Computed values

According to MS0, FePSe (#71) (lattice fixed to that of TiPSe) has a calculated bandgap energy of 0.00 eV.
According to HSE06 hybrid DFT, Ta2SnO6 (#15) (external pressure of 20 GPa) has a calculated bandgap energy of 2.23 eV.